According to HISS, interstitial H near the interface of SiO2 on the polar faces of 4H-SiC (model 3) (5.0 Å into the amorphous SiO2 from interface 1, the Si face, (0001), of 4H-SiC against SiO2, bonded to 1 O at charge +1, bonded to 1 Si at charge -1) (remark: one site in one model; shallow levels aren't counted) has a most stable defect charge state at the valence-band edge of 4H-SiC of 1 e and a stable charge state for E_F at the 4H-SiC conduction band minimum of -1 e.